## ThH₂I₂ [P3̄m1, no. 164], temperature: 300, carriers: holes, doping: 19
r²SCAN results
hole mobility μh at 300 K along the second-highest-mobility axis (AMSET): 43 cm² V⁻¹ s⁻¹
relative contribution of polar optical phonons to hole scattering in the pure crystal at 300 K: 95 %
μh (p = 10¹⁹ cm⁻³, 300 K, AMSET): 43 cm² V⁻¹ s⁻¹
hole conductivity σp from AMSET (10¹⁹ holes/cm³, 300 K): 69 S/cm
figure of merit zT at 300 K and optimal hole doping, using an assumed value of κl: 0.23
hole deformation potential: 3.3 eV

## Be₂CuBS₄ [Pc, no. 7], temperature: 300, carriers: holes, doping: 19
r²SCAN results
hole mobility μh at 300 K along the second-highest-mobility axis (AMSET): 76 cm² V⁻¹ s⁻¹
relative contribution of polar optical phonons to hole scattering in the pure crystal at 300 K: 83 %
1/τ_POP (holes, pure crystal, 300 K): 9.3 per ps
μh (p = 10¹⁹ cm⁻³, 300 K, AMSET): 34 cm² V⁻¹ s⁻¹
hole conductivity σp from AMSET (10¹⁹ holes/cm³, 300 K): 54 S/cm
hole deformation potential: 1.7 eV

## tetragonal ZrOS [P4/nmm], temperature: 300, carriers: holes, doping: 19
r²SCAN results
hole mobility μh at 300 K along the second-highest-mobility axis (AMSET): 119 cm² V⁻¹ s⁻¹
hole conductivity σp from AMSET (10¹⁹ holes/cm³, 300 K): 134 S/cm
hole deformation potential: 3.1 eV
ε_inf specified in the AMSET settings: 9.2
static relative permittivity supplied to AMSET: 21.8
effective PO phonon energy ħω_PO: 54 meV

## CsRbSn2O3 [R-3m], temperature: 300, carriers: holes, doping: 19
r²SCAN results
hole mobility μh at 300 K along the second-highest-mobility axis (AMSET): 54 cm² V⁻¹ s⁻¹
relative contribution of polar optical phonons to hole scattering in the pure crystal at 300 K: 100 %
μh (p = 10¹⁹ cm⁻³, 300 K, AMSET): 91 cm² V⁻¹ s⁻¹
hole conductivity σp from AMSET (10¹⁹ holes/cm³, 300 K): 146 S/cm
figure of merit zT at 300 K and optimal hole doping, using an assumed value of κl: 0.09
hole deformation potential: 1.0 eV

## Ba4Hf3PoO12 [I4/m], temperature: 300, carriers: holes, doping: 19
r²SCAN results
hole mobility μh at 300 K along the second-highest-mobility axis (AMSET): 58 cm² V⁻¹ s⁻¹
relative contribution of polar optical phonons to hole scattering in the pure crystal at 300 K: 95 %
1/τ_POP (holes, pure crystal, 300 K): 62.6 per ps
μh (p = 10¹⁹ cm⁻³, 300 K, AMSET): 59 cm² V⁻¹ s⁻¹
hole conductivity σp from AMSET (10¹⁹ holes/cm³, 300 K): 95 S/cm
figure of merit zT at 300 K and optimal hole doping, using an assumed value of κl: 0.51

## MgCuRbSe₂ [I4̄m2, no. 119], temperature: 300, carriers: holes, doping: 19
r²SCAN results
hole mobility μh at 300 K along the second-highest-mobility axis (AMSET): 4 cm² V⁻¹ s⁻¹
relative contribution of polar optical phonons to hole scattering in the pure crystal at 300 K: 97 %
μh (p = 10¹⁹ cm⁻³, 300 K, AMSET): 4 cm² V⁻¹ s⁻¹
hole conductivity σp from AMSET (10¹⁹ holes/cm³, 300 K): 7 S/cm
figure of merit zT at 300 K and optimal hole doping, using an assumed value of κl: 0.64
hole deformation potential: 1.8 eV

## Al₂AgAsSe₂ [I4̄m2, no. 119], temperature: 300, carriers: holes, doping: 19
r²SCAN results
hole mobility μh at 300 K along the second-highest-mobility axis (AMSET): 35 cm² V⁻¹ s⁻¹
relative contribution of polar optical phonons to hole scattering in the pure crystal at 300 K: 92 %
1/τ_POP (holes, pure crystal, 300 K): 48.1 per ps
μh (p = 10¹⁹ cm⁻³, 300 K, AMSET): 24 cm² V⁻¹ s⁻¹
hole conductivity σp from AMSET (10¹⁹ holes/cm³, 300 K): 39 S/cm
figure of merit zT at 300 K and optimal hole doping, using an assumed value of κl: 0.31

## LuSI [R3̄m, no. 166], temperature: 300, carriers: holes, doping: 19
r²SCAN results
hole mobility μh at 300 K along the second-highest-mobility axis (AMSET): 9 cm² V⁻¹ s⁻¹
hole conductivity σp from AMSET (10¹⁹ holes/cm³, 300 K): 37 S/cm
hole deformation potential: 1.7 eV
ε_inf specified in the AMSET settings: 5.0

## Mg₃P₂ [P3̄m1, no. 164], temperature: 300, carriers: holes, doping: 19
r²SCAN results
hole mobility μh at 300 K along the second-highest-mobility axis (AMSET): 16 cm² V⁻¹ s⁻¹
relative contribution of polar optical phonons to hole scattering in the pure crystal at 300 K: 95 %
1/τ_POP (holes, pure crystal, 300 K): 62.2 per ps
μh (p = 10¹⁹ cm⁻³, 300 K, AMSET): 69 cm² V⁻¹ s⁻¹
hole conductivity σp from AMSET (10¹⁹ holes/cm³, 300 K): 110 S/cm
figure of merit zT at 300 K and optimal hole doping, using an assumed value of κl: 0.20

## YHSe [P6₃/mmc, no. 194], temperature: 300, carriers: holes, doping: 19
r²SCAN results
hole mobility μh at 300 K along the second-highest-mobility axis (AMSET): 182 cm² V⁻¹ s⁻¹
relative contribution of polar optical phonons to hole scattering in the pure crystal at 300 K: 100 %
1/τ_POP (holes, pure crystal, 300 K): 47.8 per ps
μh (p = 10¹⁹ cm⁻³, 300 K, AMSET): 141 cm² V⁻¹ s⁻¹
hole conductivity σp from AMSET (10¹⁹ holes/cm³, 300 K): 226 S/cm
figure of merit zT at 300 K and optimal hole doping, using an assumed value of κl: 0.20

## macedonite (TiPbO₃), temperature: 300, carriers: holes, doping: 19
r²SCAN results
hole mobility μh at 300 K along the second-highest-mobility axis (AMSET): 54 cm² V⁻¹ s⁻¹
relative contribution of polar optical phonons to hole scattering in the pure crystal at 300 K: 71 %
1/τ_POP (holes, pure crystal, 300 K): 43.4 per ps
μh (p = 10¹⁹ cm⁻³, 300 K, AMSET): 74 cm² V⁻¹ s⁻¹
hole conductivity σp from AMSET (10¹⁹ holes/cm³, 300 K): 119 S/cm
figure of merit zT at 300 K and optimal hole doping, using an assumed value of κl: 0.28

## Ga2Al4O9 [C2/c], temperature: 300, carriers: holes, doping: 19
r²SCAN results
hole mobility μh at 300 K along the second-highest-mobility axis (AMSET): 14 cm² V⁻¹ s⁻¹
relative contribution of polar optical phonons to hole scattering in the pure crystal at 300 K: 95 %
1/τ_POP (holes, pure crystal, 300 K): 35.4 per ps
μh (p = 10¹⁹ cm⁻³, 300 K, AMSET): 13 cm² V⁻¹ s⁻¹
hole conductivity σp from AMSET (10¹⁹ holes/cm³, 300 K): 21 S/cm
figure of merit zT at 300 K and optimal hole doping, using an assumed value of κl: 0.37

## pyrite-type MgSe₂, temperature: 300, carriers: holes, doping: 19
r²SCAN results
hole mobility μh at 300 K along the second-highest-mobility axis (AMSET): 30 cm² V⁻¹ s⁻¹
relative contribution of polar optical phonons to hole scattering in the pure crystal at 300 K: 95 %
1/τ_POP (holes, pure crystal, 300 K): 64.1 per ps
μh (p = 10¹⁹ cm⁻³, 300 K, AMSET): 26 cm² V⁻¹ s⁻¹
hole conductivity σp from AMSET (10¹⁹ holes/cm³, 300 K): 41 S/cm
figure of merit zT at 300 K and optimal hole doping, using an assumed value of κl: 0.87